First-principles data

crystal; case; theory; remark; infrared intensity per cell for polarization perpendicular to the surface [km/mol]
clean Si(111)-2×2 with adatoms; band of the symmetric B-H stretch of BH3 bonded to Si (one mode per cell) at the reacting site after the step B2H6(g) → BH3* + BH3(g) (at an adatom and the nearest rest atom (bare Si and bare Si)), 1.5 nm² cell; r2SCAN+rVV10; "not checked against measurements; this method's intensities are noisy on Si and Ge, and weak ones by twofold or more; the product may have lower forms"; 17